Compound & Case & Functional & Result \\
\hline
gaseous RuCp(dmpd) & dmpd: 2,4-dimethylpentadienyl & PBE0-D3(BJ) & electric dipole moment 1.22 D; energy of the highest-lying occupied molecular orbital -5.73 eV; computed HOMO–LUMO gap 5.50 eV; ZPE 646.4 kJ mol⁻¹; standard molar entropy at 298 K 462 J/(mol K); harmonic IR peak position of the most intense band 3132 cm^-1 \\
gaseous RuCp(allyl)(CO) & name: (allyl)(carbonyl)(cyclopentadienyl)ruthenium & ωB97M-V without VV10//ωB97X-D3(BJ) & μ 2.48 D \\